CdRu₂P (Cmcm) by MACE-MPA-0 (machine-learned potential) (remark: doubtful: it relaxed to a cell whose proportions differ from the given one's by over 8%; without LO-TO splitting) -> ω_max(Γ) 468 1/cm
CrH3 (Pm-3m) by MACE-MPA-0 (machine-learned potential) -> speed of sound (longitudinal, polycrystalline) 7.783 km s⁻¹, isotropic aggregate V_S 4.943 km s⁻¹, θ_D^el 944.1 K